Calculated properties

- Sm₃AuO₆ (P1̄, triclinic): r²SCAN energy separation between the two highest valence bands 0.17 eV
- weberite-type Nd₃NbO₇ (Pnma, orthorhombic): r²SCAN energy separation between the two highest valence bands 0.00 eV
- Rb2AgCaCl5 (Cmc21): r²SCAN+rVV10 energy separation between the two highest valence bands 0.00 eV
- B2O3 (P212121): r²SCAN energy separation between the two highest valence bands 0.00 eV
- C₁₇H₂₃Cl₂N₃O₂Zn (P1, triclinic): r²SCAN+rVV10 energy separation between the two highest valence bands 0.10 eV
- RbTl2CaCl5 (Immm): r²SCAN+rVV10 energy separation between the two highest valence bands 0.53 eV
- SnSbSe (R-3m): r²SCAN+rVV10 energy separation between the two highest valence bands 0.89 eV
- CsCdInF₆ (Imma, orthorhombic): r²SCAN energy separation between the two highest valence bands 0.56 eV
- CuPSe3 (P42/mnm): r²SCAN energy separation between the two highest valence bands 0.00 eV
- Li₂PbCeSe₄ (P2/m, monoclinic): r²SCAN energy separation between the two highest valence bands 0.70 eV
- Rb₂NaAsBr₆ (P2₁/c, monoclinic): r²SCAN+rVV10 energy separation between the two highest valence bands 0.00 eV
- C₆H₂Cl₃NO₂ (P1̄, triclinic): r²SCAN+rVV10 energy separation between the two highest valence bands 0.01 eV